DFT results

## magnesium aluminate (110) covered by iron(110)
r2SCAN+rVV10 results
remark: this method failed a lab check: work of separation
ideal work of separation: 1.61 J m-2

## P42/mnm SnO2(110) on Cmc21 Ag2GeS3(110), fit 2
r2SCAN+rVV10 results
ideal work of separation: 1.06 J m-2
shortest interatomic distance across the interface: 1.87 Å
interface dipole potential: 0.223 eV